Calculated properties

## Sc<sub>3</sub>NiAl<sub>5</sub> (P-62m, No. 189)
hybrid DFT (HSE06) results
volume per atom: 17.6 Å3/atom

## Zr<sub>4</sub>Si<sub>2</sub>CN (P-3m1, No. 164)
HISS results
volume per atom: 15.5 Å3/atom

## Ta<sub>4</sub>Ti<sub>2</sub>C<sub>3</sub> (P3m1, No. 156)
DFT-PBEsol results
lowest zone-centre optic mode frequency (negative when imaginary): -66.48 1/cm

## PbSiN<sub>2</sub> (I-42d, No. 122), constrained to the CaSiN<sub>2</sub> lattice
r2SCAN+rVV10 results
calculated direct band gap: 1.275 eV

## Cs<sub>2</sub>NaScH<sub>6</sub> (Fm-3m, No. 225)
r2SCAN+D3(BJ) results
total (electronic + ionic) dielectric constant: 8.3

## Cs<sub>3</sub>KBeBi<sub>2</sub> (R3m, No. 160)
DFT (r2SCAN) results
directional harmonic mean hole mass ⟨1/m<sub>h</sub>*⟩⁻¹: 1.752 m_0
highest Γ-point phonon frequency of the simulation cell: 652.2 1/cm
mixing energy relative to Cs<sub>4</sub>BeBi<sub>2</sub> and K<sub>4</sub>BeBi<sub>2</sub> in the R-3m structure: 14.32 meV per atom

## SrMg<sub>2</sub>Ti<sub>2</sub>O<sub>7</sub> (Imm2, No. 44), pressurized to 8 GPa
DFT-PBEsol results
lowest zone-centre optic mode frequency (negative when imaginary): -105.7 1/cm
mean high-frequency relative permittivity: 5.226
orientationally averaged refractive index in the long-wavelength limit: 2.286

## Hf<sub>3</sub>Si<sub>3</sub>N<sub>8</sub> (R-3m, No. 166)
r2SCAN+rVV10 results
m<sub>e</sub>*: 0.49 m_0